- α-quartz SiO2 (#154), interstitial Na atom, charge 0, spin 1/2, about C1 symmetry, nucleus: Na with 6 O at 2.18 to 2.42 Å, part of the defect, 2.71 Å from the atom with the most spin: HSE06 (remark: this charge is never the stable one) ²³Na quadrupolar coupling constant CQ -4.12 MHz, η_EFG 0.39, spin density integrated over the atom's Voronoi cell 0.003 electrons, PAW-sphere s spin population of the atom 0.001 electrons